## Y5GaTe4 (C2/c)
r²SCAN+rVV10 results
cell volume per atom: 28.6 A^3/atom

## (100)-oriented RbLiO surface (Cmce)
DFT (r2SCAN) results
semi-local DFT ionization potential (IP): 1.54 eV
electron affinity E_ea calculated with a semilocal XC functional: -1.35 eV

## Sr5Ce2O8 (Cmcm)
DFT (r2SCAN) results
remark: the magnetic order is undecided
maximum atomic magnetic moment μ_max: 0.91 μ_B
spontaneous magnetization: 0.09 T
energy by which FM order is favored over the best competing order: 0.0 meV per magnetic atom

## Hf2TaBi (P4/nmm)
DFT (r2SCAN) results
magnetization M: 0.00 Bohr magnetons per atom

## In3O4 (Fd-3m)
DFT (r2SCAN) results
cell volume per atom: 14.2 A^3/atom

## OsPt3Si2 (P-4m2)
DFT (r2SCAN) results
shear modulus G: 79 GPa
Young's modulus (Y): 213 GPa

## SbSeBr (P-3m1)
r²SCAN+D4 results
magnetization M: 0.00 Bohr magnetons per atom

## Mg2Cd5Zn2S9 (C2)
r²SCAN+rVV10 results
formation energy: -1.01 eV/atom